Calculated properties

* double perovskite Sr2FeIrO6 [C2/m, monoclinic]: DFT-r2SCAN maximum atomic magnetic moment μ_max 3.81 Bohr magnetons, magnetization 0.67 T, magnitude of the spin polarisation P at the Fermi energy 100 %, energy gain of the FM state over the most stable alternative spin configuration 26 meV per magnetic atom
* NaVSb [Pmma, orthorhombic]: DFT-r2SCAN maximum atomic magnetic moment μ_max 2.35 Bohr magnetons, magnetization 0.00 T, magnitude of the spin polarisation P at the Fermi energy 0.0 %, energy gain of the FM state over the most stable alternative spin configuration -12 meV per magnetic atom
* Na2EuS2 [P-3m1]: r2SCAN+rVV10 maximum atomic magnetic moment μ_max 6.86 Bohr magnetons, magnetization 0.69 T, energy gain of the FM state over the most stable alternative spin configuration 0.0 meV per magnetic atom
* Mn2FeCl6 [Pnnm]: DFT-HSE06 maximum atomic magnetic moment μ_max 4.48 Bohr magnetons, magnetization 0.00 T, energy gain of the FM state over the most stable alternative spin configuration -34 meV per magnetic atom
* MnCoBe4 [F-43m, cubic]: DFT-r2SCAN maximum atomic magnetic moment μ_max 3.19 Bohr magnetons, magnetization 0.93 T, magnitude of the spin polarisation P at the Fermi energy 59 %, energy gain of the FM state over the most stable alternative spin configuration 129.6 meV per magnetic atom
* K2CuPdCl6 [Pc]: r2SCAN+rVV10 maximum atomic magnetic moment μ_max 0.58 Bohr magnetons, magnetization 0.00 T, energy gain of the FM state over the most stable alternative spin configuration -1.3 meV per magnetic atom
* Rb2CoMnSe4 [C2, monoclinic]: DFT-r2SCAN maximum atomic magnetic moment μ_max 3.50 Bohr magnetons, magnetization 0.00 T, energy gain of the FM state over the most stable alternative spin configuration -243 meV per magnetic atom
* Na3Fe2O5 [P1, triclinic]: r2SCAN+U maximum atomic magnetic moment μ_max 3.89 Bohr magnetons, magnetization 0.00 T, energy gain of the FM state over the most stable alternative spin configuration -34 meV per magnetic atom
* EuSiF6 [R-3, rhombohedral]: DFT-r2SCAN (remark: the magnetic order is undecided) maximum atomic magnetic moment μ_max 6.80 Bohr magnetons, magnetization 0.75 T, energy gain of the FM state over the most stable alternative spin configuration 0.0 meV per magnetic atom
* Mn2Os [I4/mmm, tetragonal]: DFT-r2SCAN maximum atomic magnetic moment μ_max 3.44 Bohr magnetons, magnetization 0.00 T, magnitude of the spin polarisation P at the Fermi energy 0.0 %, energy gain of the FM state over the most stable alternative spin configuration -267 meV per magnetic atom
* Eu2CrTaO6 [P21/c]: DFT-PBE maximum atomic magnetic moment μ_max 6.56 Bohr magnetons, magnetization 1.04 T, magnitude of the spin polarisation P at the Fermi energy 100 %, energy gain of the FM state over the most stable alternative spin configuration -65 meV per magnetic atom
* CsNaNpS3 [Cmcm, orthorhombic]: DFT-r2SCAN maximum atomic magnetic moment μ_max 2.99 Bohr magnetons
* MnV4O5 [R-3m, rhombohedral]: r2SCAN+U maximum atomic magnetic moment μ_max 4.18 Bohr magnetons, magnetization 0.00 T, energy gain of the FM state over the most stable alternative spin configuration -327 meV per magnetic atom
* Fe4ZrN5 [P3m1, trigonal]: DFT-r2SCAN maximum atomic magnetic moment μ_max 3.27 Bohr magnetons, magnetization 0.00 T, magnitude of the spin polarisation P at the Fermi energy 0.0 %
* VWC2 [P6_3/mmc, hexagonal]: DFT-r2SCAN maximum atomic magnetic moment μ_max 0.80 Bohr magnetons, magnetization 0.30 T, magnitude of the spin polarisation P at the Fermi energy 89 %, energy gain of the FM state over the most stable alternative spin configuration 13.3 meV per magnetic atom
* Na2LiNb2O6 [R-3, rhombohedral]: DFT-r2SCAN maximum atomic magnetic moment μ_max 0.20 Bohr magnetons